formula & case & functional & remark & E_TS(covered) − E_TS(clean), both relative to the gas phase [eV] \\
\hline
MoO2(acac)2* → MoO(acac)2* + O* step on the (110) facet of Mo with a preadsorbed Si layer of 11.4 per nm² & 1.75 nm² cell, acac: acetylacetonate & RPBE//rev-vdW-DF2 & the surface itself rearranges; only an estimate, as no saddle converged; it binds differently on the clean surface & 2.82 \\
the reaction AlH3(N(CH3)3)* → AlH3* + N(CH3)3* on Rh(111) precovered with 11.9 Al per nm² & 1.01 nm² cell & RPBE//rev-vdW-DF2 & the barrier may be too high, as the path starts above the reactants' lowest state; the saddle has no imaginary mode on a rigid slab; the surface itself rearranges; the layer rearranges into a higher form than its reference, and a lower one may exist; the search may have missed a lower arrangement of the layer; the clean surface was searched harder than the layer; the saddle is mainly another motion than the bond's breaking; further bonds break past the saddle & 1.01 \\
splitting of surface-bound HCHO into surface-bound HCO and one H adatom on Ru(0001) with C6H5C2H5 preadsorbed at an areal density of 1.3 nm⁻² & 1.59 nm² cell, PhEt: ethylbenzene & optB88-vdW//rev-vdW-DF2 & the same calculation in rev-vdW-DF2 missed its lab check on clean surfaces' barriers; the clean surface's cell may differ in width & -0.12 \\
CH3OH* → CH3* + OH* on CH2CHCH2/Ir(111) (CH2CHCH2 precoverage = 2.9 nm⁻²) & 1.03 nm² cell & rev-vdW-DF2 & this method missed its lab check on clean surfaces' barriers; the program warned about an electronic state; a lower path, on which other bonds change too, may exist; it binds differently on the clean surface & 0.03 \\